Simulation summary

* TaSi2 (tantalum disilicide) (Fm-3m): PET-OMAD-S (machine-learned potential) ΔE relative to the MoSi2-type structure 805.4 meV atom⁻¹